Calculated properties

formula & space group & case & functional & remark & result \\
\hline
Nb(CH$_3$)$_3$Cl$_2$* → Nb(CH$_3$)$_3$Cl* + Cl* on NbSi$_2$(10-12), Si-terminated, 6.5 CH$_3$ nm⁻² precoverage & - & 1.53 nm² cell & RPBE//rev-vdW-DF2 & the barrier may be far too high, as the path may not begin at the reactant's lowest pose; the surface itself rearranges; the layer rearranges into a higher form than its reference, and a lower one may exist; may include a further rebuilding of the surface; no saddle was found on the path & apparent barrier along the proposed path, referenced to the gas-phase reactant 4.20 eV \\
H$_2$* → 2 H* on silicon-terminated Mo$_3$Si(110) precovered with 8.9 chlorine atoms per square nanometre & - & 1.35 nm² cell & r²SCAN+rVV10//rev-vdW-DF2 & the same calculation in rev-vdW-DF2 missed its lab check on clean surfaces' barriers; the saddle has no imaginary mode on a rigid slab; the saddle is mainly another motion than the bond's breaking & forward barrier E$_a$,fwd, referenced to the adsorbed reactant 0.45 eV; reverse reaction barrier with respect to separately adsorbed products 1.17 eV; saddle-point energy with respect to the gaseous reactant 0.41 eV \\
OH-terminated α-cristobalite SiO$_2$(101) with 4.9 OH nm⁻² as single silanols & - & reaction O-Mg(C5H5)* + H2 → O-MgH* + CpH (co-reactant's ligand exchange; following O-H* + MgCp2 → O-Mg(C5H5)* + CpH; the grafted Mg is bonded to one O and one OH of the surface), 1.63 nm² cell & transition-state theory on RPBE//r²SCAN+rVV10 & r2SCAN+rVV10 missed its lab check on barriers & log10 of the barrier-crossing rate in s⁻¹ per vacant site from the gas phase at 100 °C and 1 Torr -11.8; log10 of the barrier-crossing rate in s⁻¹ per vacant site from the gas phase at 200 °C and 1 Torr -8.5; log10 of the barrier-crossing rate in s⁻¹ per vacant site from the gas phase at 300 °C and 1 Torr -6.4; log10 of the barrier-crossing rate in s⁻¹ per vacant site from the gas phase at 400 °C and 1 Torr -4.9 \\
individual Ta adatom at the Pd(111) B-step with triangular microfacets & - & - & transition-state theory on r²SCAN+rVV10 & this method missed its lab check on barriers; the adatom is metastable, as it's lower once it enters or rearranges the surface; the slab's magnetism may be an artefact; the prefactor is assumed, and may be tenfold off & step-edge diffusion hop rate per path along the lower side of the step at 25 °C 2.4e+06 s⁻¹; step-edge diffusion hop rate per path along the lower side of the step at 100 °C 5.9e+07 s⁻¹; step-edge diffusion hop rate per path along the lower side of the step at 250 °C 2.4e+09 s⁻¹; step-edge diffusion hop rate per path along the lower side of the step at 400 °C 2e+10 s⁻¹ \\
breaking of the P-O bond of PH(O)(OCH$_2$CH$_3$)-OCH$_2$CH$_3$ by acid hydrolysis with H$_3$O⁺ as the aqueous etchant & - & 3 further explicit waters, etchant at 1 mol/L, associative path & ωB97M-V/C-PCM//B3LYP-D4 & this method missed its lab check; probably too high, as the hydronium must stay beside the bond & ΔG‡(TS1) relative to separated reactants (P–O formation + 2 H transfers, 25 °C) 114.0 kJ mol⁻¹; product-complex free energy at 25 °C, referenced to the free reactants 26.2 kJ mol⁻¹ \\
m-HfO$_2$ & - & N–Ta defect pair ($\mathrm{N_{i}}$–$\mathrm{Ta_{Hf}}$), charge -3, spin 1/2, about C1 symmetry, nucleus: Hf with 7 O at 2.06 to 2.20 Å, 3.38 Å from the atom with the most spin & PBEsol on HSE06 geometries & - & net spin within the atom's Voronoi cell 0.024 electrons \\
4H-SiC & P63mc & B on Si's site next to vanadium (V, which isn't a vacancy) on Si's site, 4H polytype, charge -1, spin 1/2, on the hexagonal site of Si and the quasi-cubic site of Si, about C1 symmetry, nucleus: Si with 4 C at 1.86 to 1.89 Å, 3.09 Å from the atom with the most spin & r²SCAN on HSE06 geometries & - & net spin within the atom's Voronoi cell 0.010 electrons \\
wurtzite OZn & - & Al–Ag defect pair ($\mathrm{Al_{Zn}}$–$\mathrm{Ag_{Zn}}$), charge 0, C1 symmetry, local vibrational mode: the 7th highest of 8, in a phonon gap & r2SCAN meta-GGA & - & proportion of the vibrational mode's kinetic energy localised on the aluminum of the defect 0.30; normalized kinetic energy distribution (KED) weight in the mode for a neighboring O atom 1.80 Å away from the defect's Al 0.14; proportion of the vibrational mode's kinetic energy carried by an O neighbour 1.79 Å away from the Al of the defect (greater share of 2 such neighbours) 0.10; squared amplitude of the normalized mass-weighted eigenvector on a Zn atom close to the defect 0.07; mode kinetic energy fraction on O at 1.79 Å from the defect Al atom (lower value of 2 such neighbors) 0.06; normalized kinetic energy distribution (KED) weight in the mode for a neighboring O atom 1.75 Å away from the defect's Al 0.03 \\
zinc-blende CdTe & F-43m, cubic & Cd monovacancy, in its lowest form at each charge & HSE06 hybrid DFT & not checked against measurements & defect level E(0/-2) − E$_v$, hydrostatic strain with ΔV/V₀ = -1.5% 0.508 eV; defect level E(0/-2) − E$_v$, hydrostatic strain with ΔV/V₀ = +1.5% 0.595 eV; charge transition level ε(0/-2) relative to the VBM at -2% biaxial strain in the (001) plane, most favorable defect orientation 0.511 eV; charge transition level ε(0/-2) relative to the VBM at +2% biaxial strain in the (001) plane, most favorable defect orientation 0.527 eV; thermodynamic transition level (0/-2) relative to the valence band maximum, uniaxial stress along [110] giving -1% strain, energetically preferred orientation 0.524 eV; thermodynamic transition level (0/-2) relative to the valence band maximum, uniaxial stress along [110] giving +1% strain, energetically preferred orientation 0.546 eV \\
Si$_{0.5}$Ge$_{0.5}$(100)-(2×1) at 1 ML H coverage (one H on each dimer atom) & - & band of the wag of CH2 bonded to C and N (3 modes per cell) at the reacting site after the step Si-H* + Hf(NEtMe)4 → Si-Hf(NEtMe)3* + HNEtMe, 1.2 nm² cell & rev-vdW-DF2 & one random arrangement of the alloy; the product may have lower forms & intensity-weighted centroid of the harmonic frequencies 1326 cm-1 \\
GaInO$_4$Zn & R3m, rhombohedral & Mn replacing In, ordered model, charge +1, 3 unpaired electrons, no free-carrier scattering, 1e20 defects/cm³, averaged over directions & PBEsol (partly with r²SCAN force constants) + T-matrix and Boltzmann transport & the same calculation in r2SCAN missed its lab check on dopants that give free carriers; the defect's scattering is probably a little low; leaves out scattering by the defect's spin or reorientation; the change in the bonds probably reaches beyond the atoms calculated; the real, disordered material conducts heat much less well & lattice thermal conductivity at room temperature with defect scattering from force-constant changes only 21.0 W/(m K) \\
single Si atom adsorbed on clean GaAs(110) & - & - & DFT (PBEsol) & the same calculation in r2SCAN+rVV10 missed its lab check on barriers; the adatom is metastable, as it's lower once it enters or rearranges the surface & lowest hopping diffusion barrier 0.568 eV; adatom migration barrier for hopping in the second most favourable direction 0.933 eV \\
gaseous Ir(MeCp)(CO) & - & name: carbonyl(methylcyclopentadienyl)iridium & binary-encounter-Bethe (BEB) theory on G0W0 levels//ωB97X-D3(BJ) & not checked against measurements; a ground state's spin is unsure & total ionization cross section at an incident electron energy of 8 eV 0.228 Å²; total ionization cross section at an incident electron energy of 10 eV 1.31 Å²; total ionization cross section at an incident electron energy of 12 eV 2.91 Å²; total ionization cross section at an incident electron energy of 15 eV 5.51 Å²; total ionization cross section at an incident electron energy of 20 eV 10.8 Å²; total ionization cross section at an incident electron energy of 30 eV 18.2 Å² \\
clean alpha-Al$_2$O$_3$ (1-102) & - & ordered monolayer of the thiol C8H18S (R-SH → RS* + H*, R = octyl, H* on a surface anion), 4.11 molecules per nm², 1 per cell & r²SCAN+rVV10 on rev-vdW-DF2 geometries & not checked against measurements & energy change per molecule on reaction of the gas with the uncoated surface (negative if energy is released) -2.20 eV \\
Ge(100)-(2×1), with one Cl on each dimer atom & - & Hf atom (in C8H24HfN4; bonded to 4 N, and to Cl of the surface) of reacted Hf(NMe2)4 (turned into C8H24ClHfN4 (with Cl from the slab, on Ge)), coverage 0.78 per nm² & HSE06 ΔSCF on r²SCAN+rVV10 geometries & not checked against measurements; other products may be lower; less sure for a transition metal in a compound & Hf 4f7/2 core-level shift referenced to Hf bound to 4 N in gaseous TDMAH 0.45 eV \\
Pca2_1 ZrO$_2$ (101) slab in vacuum (8 cation layers) & - & polar axis c, with 3 × (O replaced by NH) on each face per 37 Å² cell & LDA on r²SCAN+rVV10 geometries & not checked against measurements & total energy of the corresponding bulk phase relative to the bulk m-phase (P21/c) 40.1 meV per cation \\
a-Ga-Zn-O (cation ratio Ga:Zn = 5:1) & - & O atom (of a hydroxyl; neighbours Ga at 1.82 Å (which has 4 O), Ga at 1.85 Å (4 O); H at 1.089 Å; 1.09 Å from the defect) at an O vacancy with two H 2.7 and 4.2 Å away (charge +2; as one H on metal and a hydroxyl; the missing O was bonded to 3 Ga; the metals nearest to the vacant site are Ga at 2.0 Å, Ga at 2.1 Å, Ga at 2.4 Å, Ga at 2.8 Å and Ga at 3.4 Å) & r2SCAN meta-GGA & such values missed their lab check; a learned potential made the glass & ¹⁷O C_Q 5.95 MHz; EFG asymmetry parameter η 0.31 \\
rock-salt PbSe & Fm-3m & B on Pb's site, with the pure elements as reservoirs & HSE06 hybrid DFT & not checked against measurements & energy of defect formation with the Fermi level at the gap centre 2.09 eV; preferred defect charge q with the electron chemical potential at mid-gap 1 e; formation energy at the VBM for charge state +1 1.73 eV \\
Ga$_2$O$_3$ in the amorphous phase & - & Ga atom (neighbours O at 1.86, 1.88, 1.91, 2.02 and 2.06 Å; nearest metal Ga at 2.90 Å; 4.49 Å from the defect) at an O vacancy with one H 2.9 Å away (charge 0; as H on metal; the missing O was bonded to 3 Ga; the metals nearest to the vacant site are Ga at 1.4 Å, Ga at 1.8 Å, Ga at 2.6 Å, Ga at 3.4 Å and Ga at 3.5 Å) & r2SCAN meta-GGA & a learned potential made the glass; this form is never the stable one in HSE06 & site-projected s spin magnetisation (PAW sphere) 0.002 electrons; p-orbital spin population in the atom's PAW sphere 0.003 electrons; on-site d spin population (PAW sphere) 0.002 electrons \\
pristine Pt(111) & - & ordered monolayer of the phosphonic acid C12H27O3P (R-PO(OH)2 → RPO3H* + ½ H2, R = dodecyl), 5 molecules per nm², 1 per cell & optB88-vdW on rev-vdW-DF2 geometries & not checked against measurements; includes a rearrangement of the surface & energy change per molecule on reaction of the gas with the uncoated surface (negative if energy is released) -2.27 eV \\
Ga7AlAs8 & F-43m & B on Al's site, an ordered alloy & r2SCAN meta-GGA & - & QTAIM charge of the B atom with the defect in the 0 charge state 0.25 e \\
an extra Ni atom in amorphous As2Se3 & - & charge 0, mean over cells & PBEsol on r²SCAN geometries & not checked against measurements; a learned potential made the glass; the guest binds to a flaw of the glass in some cells & migration energy barrier to a distance of 10 Å, referenced to the lowest site 1.07 eV \\
polar orthorhombic (Pca21) ZrO$_2$ with La on 3.12% of the cation sites and V on 3.12% of the cation sites & - & stress-free, one quasi-random Zr30LaVO64 cell, lowest unconstrained path found for polarization reversal in 32 formula units & r2SCAN meta-GGA & not checked against measurements & ferroelectric switching barrier 12.9 meV per formula unit \\
the aqueous equilibrium [Ta(C2O4)2(OH)2(H2O)]⁻ + C2H2O4 ⇌ [Ta(C2O4)3(H2O)2]⁻ + H2O & - & ligand, in any protonation state: oxalate & LC-ωPBE-D3(BJ)/SMD//B3LYP-D4 with no outer waters & not checked against measurements, and ωB97M-V/SMD's mean absolute error on binding constants is 9.3 log units & log10(K$_{eq}$) at T = 25 °C 0.1 \\
NNb & P-6m2, hexagonal & Ga replacing N & optB86b-vdW on r²SCAN geometries & not checked against measurements & defect formation energy of dissolved Ga, chemical potentials set by bulk Ga and N$_2$ 7.71 eV \\
m-HfO$_2$(001) on a-SiO$_2$ & - & Si atom (bonded to 3 O at 1.70 to 1.91 Å; 0.0 Å from the defect's centre; 1.4 Å into the amorphous SiO2 from the interface) at a regular Si atom (as a self-trapping site) (charge -2; 1.4 Å into the amorphous SiO2 from the interface) in a stack & PBEsol ΔSCF on HSE06 geometries & atoms' shifts narrowly missed their lab check; one small model of the interface; atoms move off their sites; the frozen core made Si's shifts 12% too large in test molecules & Si 2p chemical shift relative to the same atom in the absence of the defect -1.76 eV; Si 2p initial-state shift referenced to the same atom without the defect -1.69 eV; Si 2p ΔBE, final-state part (with defect minus without, same atom) -0.07 eV \\
HfO$_4$Zr & Pc, monoclinic & N–La defect pair ($\mathrm{N_{O}}$–$\mathrm{La_{Hf}}$), polar orthorhombic phase, Hf and Zr in alternate (001) planes, charge +1, spin 1/2, on the O site with 2 Hf and 2 Zr at a mean 2.19 Å, about C1 symmetry, nucleus: O with 2 Zr at 2.15 to 2.36 Å and 2 Hf at 2.18 to 2.33 Å, 2.57 Å from the atom with the most spin & HSE06 hybrid DFT & this charge is never the stable one & smallest-magnitude principal value of the ¹⁷O hyperfine tensor -6.37 MHz; ¹⁷O principal hyperfine coupling constant (middle by magnitude) -6.44 MHz; ¹⁷O A-tensor eigenvalue of largest magnitude -25.7 MHz; A$_{iso}$^core(¹⁷O) 5.11 MHz \\
(MeCp)Ir(COD)-based thermal ALD of Ir on the Ir(100) substrate with HCOOH as the counter-reactant & - & doses: 10 Pa for 2 s then 100 Pa for 10 s, with 5 s purges, cod: 1,5-cyclooctadiene & a mean-field microkinetic model on RPBE//rev-vdW-DF2 (worse than guessing on published processes) & this model missed its lab check; the model has no sink for the precursor's carbon, so any that stays limits growth; no growth of Ir; that may be false, as this functional puts deposition too far uphill & net growth per cycle (GPC) of Ir at 100 °C 0.00 atoms/nm²; net growth per cycle (GPC) of Ir at 200 °C 0.00 atoms/nm²; net growth per cycle (GPC) of Ir at 300 °C 0.00 atoms/nm²; net growth per cycle (GPC) of Ir at 400 °C 0.00 atoms/nm² \\
zinc-blende CdS & F-43m, cubic & Rh replacing Cd & HSE06 hybrid DFT & less sure for a partly filled d or f shell & E(0/+) - E$_{VBM}$ 0.46 eV; E$_{CBM}$ - E(0/+) 1.65 eV \\
amorphous InGaZnO_x (In/Ga/Zn molar ratio 1/1/2) & - & O atom (bonded to 2 In and 2 Zn; 2.62 Å from the defect) at interstitial H (charge -1; as a hydroxyl; nearest metals Zn at 2.2 Å, In at 2.4 Å, Zn at 2.4 Å, Zn at 2.7 Å and Zn at 3.0 Å) & LAK on r²SCAN geometries & such values missed their lab check; a learned potential made the glass; it may ionize in a larger cell; metals trap two of the electrons, and in HSE06 such forms are almost never as stable as charge +1 & ¹⁷O C_Q -1.92 MHz \\
a-Ga-Zn-O (cation ratio Ga:Zn = 1:5) & - & O atom (bonded to 4 Zn; 3.08 Å from the defect) at interstitial H (charge -1; as H on metal; nearest metals Zn at 1.6 Å, Zn at 1.7 Å, Zn at 2.4 Å, Zn at 2.4 Å and Zn at 3.0 Å) & r2SCAN meta-GGA & such values missed their lab check; a learned potential made the glass; usually not the lowest form at this charge; the sign means little, as η is near 1 & ¹⁷O C_Q 2.33 MHz; EFG asymmetry parameter η 0.97 \\
aqueous cleavage of the Sn-O bond of Sn(CH3)(OH)2-OSn(OH)2CH3 (a cluster model of a tin-oxo resist) by HF2⁻ with NH4⁺ & - & 3 further explicit waters, etchant at 1 mol/L, its parts already together, a path on which the metal first binds the new group & ωB97M-V/C-PCM//B3LYP-D4 & this method missed its lab check; the change with temperature is unreliable; the metal has fewer neighbors than in many solids, so may react far more easily than its film; the metal may hold too few waters; ωB97M-V's barriers on metals are below measured ones; forms with a further bridge, which can be much lower, were left out & log10(k$_{Eyring}$/s⁻¹) per bond at 80 °C with 1 mol/L pre-associated etchant 7.7 \\